## Co2NbSb2Sc(100) slab (Pmn2_1), 10.5 Å slab
r2SCAN+rVV10 results
CBM depth below vacuum: 4.01 eV

## BiSbSeTe2 (Cm), two-dimensional crystal, number of layers: 2
HISS results
remark: doubtful
CBM depth below vacuum: 4.40 eV

## AlGaS3 (Cmc2_1), two-dimensional crystal, number of layers: 2
TASK results
CBM depth below vacuum: 3.05 eV

## Ag2S2Sr(0001) slab (P-3m1), 13.8 Å slab
hybrid DFT (HSE06) results
CBM depth below vacuum: 3.24 eV

## Al3As5Ga2(010) slab (Cm), 4.0 Å slab
DFT (r2SCAN) results
CBM depth below vacuum: 3.61 eV

## Sb2Sc2Se3Te3, two-dimensional crystal
WC results
remark: doubtful
CBM depth below vacuum: 4.17 eV

## ZrSn2S6 (P-31m), sheet, 2 layers
DFT (LDA) results
CBM depth below vacuum: 6.21 eV

## LaPtAs (I41md), (110) surface, 8.9 Å film
r2SCAN+SOC results
CBM depth below vacuum: 3.59 eV

## Ga2In6Se7Te (Cm), two-dimensional crystal, 1-layer slab
TM results
remark: doubtful
CBM depth below vacuum: 4.07 eV

## Pt3Rb2S4(110) slab (Fmmm), 5.5 Å slab
DFT (r2SCAN) results
CBM depth below vacuum: 2.96 eV

## C2HfSi(010) slab (Pmc2_1), 6.2 Å slab
hybrid DFT (HSE06) results
CBM depth below vacuum: 3.12 eV

## BiCa2Sb(11-20) slab (R3m), 4.9 Å slab
MS-B86bl results
CBM depth below vacuum: 3.38 eV

## I6KMnSb(11-20) slab (P312), 3.8 Å slab
DFT (r2SCAN) results
remark: doubtful: a label or description may not fit the structure that was computed
CBM depth below vacuum: 4.57 eV

## F2Fe(100) slab (C2/m), 7.7 Å slab
hybrid DFT (HSE06) results
remark: not the ground state; doubtful
CBM depth below vacuum: 4.26 eV

## H6Mg2Ru(111) slab (Fm-3m), 11.4 Å slab
hybrid DFT (HSE06) results
CBM depth below vacuum: 1.65 eV

## beta-GaNaO2(010) slab, 7.2 Å slab
hybrid DFT (HSE06) results
CBM depth below vacuum: 2.74 eV

## RhBr3, Te substituting for Br in a sheet, 1 in 24
HISS results
remark: doubtful
CBM depth below vacuum: 5.18 eV

## Li4O5U(110) slab (I4/m), 9.5 Å slab
r2SCAN+SOC results
CBM depth below vacuum: 3.24 eV

## Cd2Se3Zn(11-20) slab (P3m1), 8.4 Å slab
DFT (r2SCAN) results
CBM depth below vacuum: 4.07 eV

## Sr3SiO (Pnma), (001) surface, 7.0 Å film
r2SCAN+D4 results
CBM depth below vacuum: 1.67 eV

## half-Heusler GePdZr(110) slab (F-43m), 4.3 Å slab
HISS results
CBM depth below vacuum: 3.46 eV

## Ba2MgBi2 (Cmc21), (110) surface, 9.6 Å film
DFT (LDA) results
CBM depth below vacuum: 1.86 eV

## Al3RhS6(11-20) slab (R-3), 12.0 Å slab
rev-vdW-DF2 results
CBM depth below vacuum: 5.59 eV

## Zr4S7Se (Cm), sheet, 2 layers
DFT (LDA) results
CBM depth below vacuum: 5.58 eV